Calculated properties

We ran r2SCAN with HSE06's shift on amorphous Si0.5Al0.4B0.1O0.987N0.509 (remark: a learned potential made the glass) and found that its computed Tauc gap energy E_T is 5.24 eV and its RI at 633 nm is 1.728.

When amorphous Bi66Nb34 oxide is calculated with r2SCAN with HSE06's shift (remark: a learned potential made the glass), the computed Tauc gap energy E_T is 3.51 eV and the RI at 633 nm is 2.304.

We ran r2SCAN+rVV10 on amorphous 81SnO2-19In2O3 (mol%) (remark: a learned potential made the glass) and found that its density is 6.711 g/cm³, its elastic modulus (E) is 118 GPa, its average coordination number of the cations is 5.85, its average bond length is 2.100 Å and its ΔE_form is -1.76 eV/atom.

We ran r2SCAN+rVV10 on amorphous 97.4SiO2-2.6B2O3 (mol%) (remark: a learned potential made the glass) and found that its density is 2.239 g/cm³, its elastic modulus (E) is 64.5 GPa, its average coordination number of the cations is 3.95, its average bond length is 1.611 Å and its ΔE_form is -2.95 eV/atom.

When amorphous Sb30As15Te31S24 is calculated with r2SCAN+rVV10 (remark: a learned potential made the glass), the density is 5.125 g/cm³, the elastic modulus (E) is 21.0 GPa, the average coordination number is 2.58, the average bond length is 2.669 Å and the ΔE_form is -0.0410 eV/atom.

We ran r2SCAN with HSE06's shift on amorphous 47.1Bi2O3-52.9PbO (mol%) (remark: a learned potential made the glass) and found that its computed Tauc gap energy E_T is 2.94 eV and its RI at 633 nm is 2.382.

We ran DFT-r2SCAN on amorphous 75ZrO2-25La2O3 (mol%) (remark: a learned potential made the glass) and found that its static dielectric constant is 24.8.

When amorphous Ge48S38Te14 is calculated with r2SCAN with HSE06's shift (remark: a learned potential made the glass; this method failed a lab check: Tauc gap, between like materials), the computed Tauc gap energy E_T is 0.800 eV.

When amorphous Hf50Sc35Al15 oxynitride with 50% N is calculated with r2SCAN+rVV10 (remark: a learned potential made the glass), the density is 7.099 g/cm³, the elastic modulus (E) is 155 GPa, the average coordination number of the cations is 5.37, the average bond length is 2.100 Å and the ΔE_form is -2.65 eV/atom.

We ran DFT-r2SCAN on amorphous As30Ge20Se50 (remark: a learned potential made the glass) and found that its static dielectric constant is 11.2.

When amorphous 71.5SiO2-24.9ZrO2-3.6B2O3 (mol%) is calculated with DFT-r2SCAN (remark: a learned potential made the glass), the static dielectric constant is 5.93.

When amorphous Zr50B35Ir15 is calculated with DFT-r2SCAN (remark: a learned potential made the glass), the density is 8.213 g/cm³, the average coordination number is 11.1, the average bond length is 2.796 Å and the ΔE_form is -0.524 eV/atom.

When amorphous As40Se60 is calculated with DFT-r2SCAN (remark: a learned potential made the glass), the static dielectric constant is 10.8.

When amorphous 95SiO2-5TiO2 (mol%) is calculated with a learned potential, the density is 2.198 g/cm³, the atomic number density ρ_0 is 65.00 atoms/nm³ and the average coordination number of the cations is 4.007.

We ran r2SCAN with HSE06's shift on amorphous As33Te39Se28 (remark: a learned potential made the glass; this method failed a lab check: Tauc gap, between like materials) and found that its computed Tauc gap energy E_T is 0.877 eV.

When amorphous Ge35Se65 is calculated with r2SCAN with HSE06's shift (remark: a learned potential made the glass), the RI at 1550 nm is 2.540.

We ran r2SCAN with HSE06's shift on amorphous B42Si33Y25 oxide (remark: a learned potential made the glass) and found that its computed Tauc gap energy E_T is 6.81 eV and its RI at 633 nm is 1.649.

We ran r2SCAN with HSE06's shift on amorphous 79ZnO-21GeO2 (mol%) (remark: a learned potential made the glass) and found that its RI at 633 nm is 1.951.

When amorphous 53.8ZrO2-38.7TiO2-7.5Bi2O3 (mol%) is calculated with r2SCAN with HSE06's shift (remark: a learned potential made the glass), the computed Tauc gap energy E_T is 4.15 eV and the RI at 633 nm is 2.290.

When amorphous Al70K14B8Si8 oxide is calculated with r2SCAN+rVV10 (remark: a learned potential made the glass), the density is 2.679 g/cm³, the elastic modulus (E) is 91.6 GPa, the average coordination number of the cations is 4.66, the average bond length is 2.002 Å and the ΔE_form is -3.04 eV/atom.

When amorphous Ge29Si21In8Te42 is calculated with r2SCAN with HSE06's shift (remark: a learned potential made the glass; this method failed a lab check: Tauc gap, between like materials), the computed Tauc gap energy E_T is 0.599 eV.

When amorphous 31.8Al2O3-31.8Ta2O5-18.2La2O3-18.2SiO2 (mol%) is calculated with DFT-HSE06 (remark: a learned potential made the glass), the computed band gap including tail states is 5.04 eV.

When amorphous Ge21Sb13S40Te26 is calculated with r2SCAN with HSE06's shift (remark: a learned potential made the glass), the RI at 1550 nm is 3.033.

When amorphous Si0.69B0.31O0.828N0.678 is calculated with DFT-r2SCAN (remark: a learned potential made the glass), the static dielectric constant is 5.32.

When amorphous Si43.5Al40.5Y16 oxide is calculated with a learned potential, the density is 2.966 g/cm³, the atomic number density ρ_0 is 74.84 atoms/nm³ and the average coordination number of the cations is 4.505.

We ran r2SCAN with HSE06's shift on amorphous Ge16Sb9Se59Te16 (remark: a learned potential made the glass; this method failed a lab check: Tauc gap, between like materials) and found that its computed Tauc gap energy E_T is 1.33 eV.

We ran DFT-r2SCAN on amorphous Sb40S30Se30 (remark: a learned potential made the glass) and found that its static dielectric constant is 26.1.

We ran DFT-r2SCAN on amorphous Al44Si32Mg24 oxide (remark: a learned potential made the glass) and found that its static dielectric constant is 7.44.

We ran r2SCAN+rVV10 on amorphous Si0.69Ba0.31O0.676N0.676 (remark: a learned potential made the glass) and found that its density is 3.860 g/cm³, its elastic modulus (E) is 90.8 GPa, its average coordination number of the cations is 4.99, its average bond length is 2.221 Å and its ΔE_form is -2.14 eV/atom.

We ran DFT-r2SCAN on amorphous 70ZrO2-30TiO2 (mol%) (remark: a learned potential made the glass) and found that its static dielectric constant is 25.9.

When amorphous Ge31Se69 is calculated with r2SCAN with HSE06's shift (remark: a learned potential made the glass; this method failed a lab check: Tauc gap, between like materials), the computed Tauc gap energy E_T is 1.56 eV.

When amorphous P15Ge8Te42Se35 is calculated with r2SCAN with HSE06's shift (remark: a learned potential made the glass; this method failed a lab check: Tauc gap, between like materials), the computed Tauc gap energy E_T is 0.821 eV.